Simulation summary

compound  space group  case  functional  remark  result
tetragonal Ni$_{2}$MgO$_{4}$  I4$_{1}$/amd, No. 141  -  r2SCAN+U  -  net magnetic moment μ 0.29 Bohr magnetons per atom
orthorhombic HfNiF$_{7}$  P2$_{1}$2$_{1}$2$_{1}$, No. 19  -  r2SCAN+rVV10  -  V/N 11.9 Å³ per atom
tetragonal pentatantalum trisilicide  -  -  DFT-r2SCAN  -  bulk modulus B 230 GPa
orthorhombic Sn$_{8}$BePd$_{39}$Sc$_{7}$Si  Imm2, No. 44  -  DFT-r2SCAN  -  bulk modulus B 144 GPa
rhombohedral AuCo$_{2}$Ge$_{4}$  R$\bar{3}$m, No. 166  -  DFT-r2SCAN  -  modulus of rigidity (G) 47 GPa; Young's modulus of elasticity 126 GPa
tetragonal GaGe$_{2}$As  I$\bar{4}$2d, No. 122  -  r2SCAN+rVV10  -  bulk modulus B 68 GPa
monoclinic Ba$_{4}$P$_{2}$S(010) surface  Cc, No. 9  -  RPBE  relaxed again to a volume 8% larger than its try's  DFT (RPBE) adsorption energy for H* 0.47 eV
trigonal AlSiCN  P3m1, No. 156  -  DFT-HSE06  -  calculated lowest direct bandgap 2.78 eV
rhombohedral Mo$_{2}$Ni$_{6}$Sb$_{2}$O$_{17}$  R32, No. 155  -  r2SCAN+U+rVV10  -  E$_{form}$ -1.53 eV per atom
monoclinic TaLaCa$_{2}$O$_{6}$  Pc, No. 7  -  DFT-r2SCAN  -  self-trapping energy E$_{ST}$ for electrons 0.62 eV; separation between the self-trapped electron level and the bottom of the conduction band 1.71 eV; Ta-centered electron polaron level depth 1.71 eV
K4SiSe2S2  P21212  -  r2SCAN+rVV10  -  calculated E$_{g}$ 2.96 eV
Hf2N  P-3m1  (0001) surface  DFT-r2SCAN  -  electron work function 4.72 eV
Hf  P6/mmm  (21-30) surface  DFT-r2SCAN  -  surface energy σ 2.18 J m⁻²
triclinic Ca$_{12}$Te$_{4}$O$_{25}$  P1, No. 1  -  DFT-HSE06  -  calculated E$_{g}$ 4.61 eV
triclinic Si$_{15}$As$_{16}$P$_{2}$S$_{15}$  P1, No. 1  -  rev-vdW-DF2  -  V/N 22.9 Å³ per atom
monoclinic ordered Mg$_{0.5}$Zn$_{0.5}$SiN$_{2}$(230) surface  Pc, No. 7  -  DFT-r2SCAN  may be polar  surface energy σ 2.37 J m⁻²
Nd2Ni12P7  P-6  -  DFT-r2SCAN  -  V/N 12.6 Å³ per atom
Ge7V3O20  Cmmm  -  r2SCAN+U  -  mass density 5.74 g/cm³; E$_{hull}$ (compound itself excluded from the hull) 4 meV/atom
rhombohedral RhBiO$_{3}$  R$\bar{3}$, No. 148  -  DFT-HSE06  -  net magnetic moment μ 0.00 Bohr magnetons per atom
monoclinic SbAsO$_{4}$  P2$_{1}$/m, No. 11  -  r2SCAN+D4  -  modulus of rigidity (G) 22 GPa; Young's modulus of elasticity 54 GPa
monoclinic RhCoGe$_{2}$  P2$_{1}$, No. 4  -  DFT-r2SCAN  -  net magnetic moment μ 0.00 Bohr magnetons per atom
rhombohedral Sc$_{8}$PtMgTe$_{8}$  R$\bar{3}$, No. 148  -  DFT-r2SCAN  -  maximum on-site magnetic moment 0.31 μ_B; magnetic polarization J 0.00 T; absolute value of the spin polarization at E$_{F}$ 0.00 %; energy by which FM order is favored over the best competing order -9 meV per magnetic atom
KCuHfS3  Cmcm  -  DFT-r2SCAN  -  V/N 21.3 Å³ per atom
trigonal Pt$_{3}$Ti$_{11}$B$_{12}$C$_{4}$  P$\bar{3}$m1, No. 164  -  DFT-r2SCAN  -  net magnetic moment μ 0.00 Bohr magnetons per atom
triclinic Al$_{2}$Be$_{3}$ZnAg$_{2}$Te$_{8}$  P1, No. 1  -  HSE06 with spin-orbit coupling where it matters, averaged at 300 K, over all directions  -  average hole effective mass (HSE06) 0.50 m0
triclinic SrZrP$_{2}$O$_{8}$  P$\bar{1}$, No. 2  -  DFT-HSE06  -  calculated lowest direct bandgap 6.16 eV
K6BaTh6F30  R-3  -  DFT-r2SCAN  -  V/N 16.3 Å³ per atom
tetragonal Ga$_{2}$Zn$_{2}$Rh$_{8}$CsAs$_{3}$  P4/mmm, No. 123  -  DFT-r2SCAN  -  E$_{form}$ -0.57 eV per atom
α-cristobalite germanium oxide(100) surface  P4$_{1}$2$_{1}$2, No. 92  -  DFT-r2SCAN  -  surface energy σ 1.20 J m⁻²
Cu2GeSe2S  Imm2  (112) surface  DFT-r2SCAN  -  surface energy σ 0.41 J m⁻²
monoclinic Bi$_{3}$Lu$_{5}$S$_{12}$  Pm, No. 6  -  DFT-HSE06  -  calculated lowest direct bandgap 2.63 eV
Mg2TeS  Pna21  (100) surface  r2SCAN+rVV10  -  IP 6.16 eV